First-principles data

crystal; system; theory; remark; energy above the average of the two neighbouring charge states (positive values indicate a form that is never stable) [eV]
low-density amorphous InGaZnO4 (5.24 g/cm³); "O vacancy holding one H (charge 0; as H on metal; the missing O was bonded to 2 In and 2 Zn; nearest metals In at 1.8 Å, In at 2.2 Å, Zn at 2.3 Å, Zn at 2.5 Å and Ga at 4.0 Å)"; HSE06; "not checked against measurements; a learned potential made the glass"; 0.82